compound  functional  shortest Ge-C bond in the coordination sphere of the central atom [angstrom]  maximum centre–ligand Ge–C bond distance [angstrom]  IAO atomic charge at the Ge center [e]  Bader partial charge on the Ge centre [e]
gaseous GeCp2  PBE0-D3(BJ)  2.344  2.733  0.59  0.90